Computed values

r²SCAN+U run on thallium gallium neptunium bromide (TlGaNpBr6) (space group No. 102) finished: average QTAIM charge of Tl = 0.73 e, average QTAIM charge of Ga = 0.72 e, average QTAIM charge of Np = 2.17 e, average QTAIM charge of Br = -0.60 e
r²SCAN+rVV10 run on C15H14BrNO (space group No. 1) finished: volume = 9.7 Å3/atom
r²SCAN+rVV10 run on Fe3GeTe2 (space group P63/mmc) finished: mean interband ε″ (800–2500 nm) = 20
DFT (r2SCAN) run on strontium zinc gallium silicide (SrZnGa2Si) (space group No. 44) finished: shortest Ga–Si bond length = 2.46 Å, shortest Zn–Si bond length = 2.57 Å, Ga–Ga nearest-neighbor distance = 2.58 Å, shortest Sr–Si bond length = 3.34 Å
DFT (r2SCAN) run on LaSc5Ru4 (space group P4/mmm) finished: La 5d contribution to N(EF) in states per eV per La atom = 1.57, La 4f contribution to N(EF) in states per eV per La atom = 0.19, Sc 3d contribution to N(EF) in states per eV per Sc atom = 0.52, Ru 4d contribution to N(EF) in states per eV per Ru atom = 0.36
DFT (r2SCAN) run on Ca6Bi2ON (space group No. 225) finished: formation energy from the elements = -1.49 eV atom⁻¹
r²SCAN+rVV10 run on La5P4S (space group No. 139) finished: unscreened intraband plasma energy = 2.80 eV, minimum unscreened ħω_p over polarizations = 2.08 eV, energy of the lowest plasmon mode = 0.94 eV, above-plasmon transparency window width = 0.18 eV, solar absorptivity of the opaque material = 68 %, fraction of daylight transmitted by a 10-nm-thick film = 50 %
DFT (r2SCAN) run on Ba3Rh2Ga9 intermetallic (space group No. 71) finished: intensity reflection coefficient at 450 nm = 49 %, intensity reflection coefficient at 550 nm = 52 %, intensity reflection coefficient at 633 nm = 54 %, intensity reflection coefficient at 650 nm = 55 %
DFT (r2SCAN) run on NdCrAsO (space group P4/nmm) finished: interband ε2 at 3 eV = 7.5, interband ε2 at 5 eV = 6.4
DFT (r2SCAN) run on barium strontium silver oxide (Ba2SrAg3O6) (space group No. 123) finished: wavelength of the reflectance dip = 560 nm, reflectivity at the dip wavelength = 11 %
r²SCAN+rVV10 shifted to the HSE06 gap run on rubidium zinc neptunium chloride (RbZn2NpCl8) (space group No. 148) finished: ordinary index no at 589 nm (E ⊥ c) = 1.73, index of refraction along c at a wavelength of 589 nm = 1.76
r²SCAN+rVV10 shifted to the HSE06 gap run on C10H12F8 (space group No. 14) finished: direct absorption edge (α = 1 μm⁻¹) = 9.11 eV, calculated optical absorption onset relative to Eg = 0.30 eV, direct absorption edge (α = 10 μm⁻¹) = 10.47 eV, direct-transition absorption coefficient α(589 nm) = 0.00 per μm, ideal solar cell efficiency η (thickness L = 0.5 μm, direct absorption) = 0.0 %